First-principles data

Task: estimate the transition-state theory on rev-vdW-DF2//r2SCAN+rVV10 result for the reaction C5H9O2* + H2 → tBuCOOH + H* at a full inhibitor layer of pivalic acid (bound by tBuCOOH + OH* → C5H9O2* + H2O; 2.8 per nm²) on amorphous SiO$_{2}$ with 4.1×10¹⁴ OH/cm² (surface cell area 1.45 nm², p = 10 Pa) (remark: r2SCAN+rVV10 missed its lab check on layers' densities and losses; one patch of a glass that a learned potential made; the slab has a lower form).
Answer: k$_{B}$ T² d ln k/dT for the reaction from the adsorbed state at 250 °C 1.82 eV, log10 of the surface reaction rate constant relative to the adsorbed state, k in s⁻¹, T = 250 °C -7.7, base-10 logarithm of the reverse rate coefficient in s⁻¹ at 250 °C 2.0 and log10 of the reaction probability at 250 °C -20.0

Q: What does transition-state theory on HSE06-D3(BJ)//r2SCAN+rVV10 give for the reaction N-H* + Hf(NMe2)4 → N-Hf(NMe2)3* + HNMe2 (Hf(NMe2)4 = tetrakis(dimethylamido)hafnium) at a full inhibitor layer of butanal (bound by butanal → C4H8O*; 0.9 per nm²) on amorphous Si$_{3}$N$_{4}$ with surface densities of 4.3 NH$_{2}$ and 4.3 NH per nm² (surface cell area 1.16 nm², p = 10 Pa) (remark: not checked against measurements; its edge-sharing tetrahedra may be unusually reactive; one patch of a glass that a learned potential made; the slab has a lower form; with estimated vibrations)?
A: The k$_{B}$ T² d ln k/dT for the reaction from the adsorbed state at 250 °C is 0.28 eV, the log10 of the surface reaction rate constant relative to the adsorbed state, k in s⁻¹, T = 250 °C is 10.4, the base-10 logarithm of the reverse rate coefficient in s⁻¹ at 250 °C is 11.7 and the log10 of the reaction probability at 250 °C is -2.9.

Q: What does transition-state theory on optB88-vdW//r2SCAN+rVV10 give for the reaction [C2H5O]* + HfCp(NMe2)3 → NMe2* + [C2H5O]Hf(C5H5)(NMe2)2 (HfCp(NMe2)3 = (cyclopentadienyl)tris(dimethylamido)hafnium) at a full inhibitor layer of ethanol (bound by EtOH → C2H5O* + ½ H2; 5.7 per nm²), less one molecule per cell, on Ru(0001) (clean surface) (surface cell area 1.57 nm², p = 10 Pa) (remark: not checked against measurements; from a constrained structure, not a true saddle; the products lie above the transition state; with estimated vibrations)?
A: The k$_{B}$ T² d ln k/dT for the reaction from the adsorbed state at 250 °C is 0.78 eV, the log10 of the surface reaction rate constant relative to the adsorbed state, k in s⁻¹, T = 250 °C is 0.9, the base-10 logarithm of the reverse rate coefficient in s⁻¹ at 250 °C is 6.4 and the log10 of the reaction probability at 250 °C is -11.0.

Q: What does transition-state theory on r2SCAN+rVV10 give for the reaction Hf(NMe2)4 → C8H23HfN4* + H* (by C-H scission; Hf(NMe2)4 = tetrakis(dimethylamido)hafnium) at a full inhibitor layer of 3-hexyne (bound by hexyne → C6H9* + ½ H2; 3.4 per nm²), less one molecule per cell, on W(110) (clean surface) (surface cell area 1.48 nm², p = 10 Pa) (remark: not checked against measurements; with estimated vibrations)?
A: The k$_{B}$ T² d ln k/dT for the reaction from the adsorbed state at 250 °C is 0.51 eV, the base-10 logarithm of the Arrhenius A factor for reaction from the adsorbed precursor state in s⁻¹ at 250 °C is 8.5, the log10 of the surface reaction rate constant relative to the adsorbed state, k in s⁻¹, T = 250 °C is 3.6, the base-10 logarithm of the reverse rate coefficient in s⁻¹ at 250 °C is 5.5 and the log10 of the reaction probability at 250 °C is -8.1.

Q: What does transition-state theory on rev-vdW-DF2//r2SCAN+rVV10 give for the reaction [C4H9O3P]H* + MoO2Cl2 → [C4H9O3P]MoO2Cl* + HCl at a full inhibitor layer of butylphosphonic acid (bound by BuPO3H2 → PC4H10O3* + ½ H2; 5.6 per nm²), less one molecule per cell, on clean TiN(100) surface (surface cell area 1.78 nm², p = 10 Pa) (remark: not checked against measurements; from a constrained structure, not a true saddle; the adsorbed precursor is ionized, so this holds only at about one per cell; the top may be a constrained point on the way into the layer; with estimated vibrations)?
A: The k$_{B}$ T² d ln k/dT for the reaction from the adsorbed state at 400 °C is 0.79 eV and the log10 of the surface reaction rate constant relative to the adsorbed state, k in s⁻¹, T = 400 °C is 5.0.